We ran PBE+D4 on 2H-copper gallium oxide (remark: doubtful: it includes the strain energy of another functional's geometry) and found that its E − E(Cmmm, form 1) is -251.4 meV per atom.
We ran LDA (VWN) on MgZnO2 [P3m1] (remark: doubtful: it includes the strain energy of another functional's geometry) and found that its E − E(Cmmm, form 1) is -33.87 meV per atom.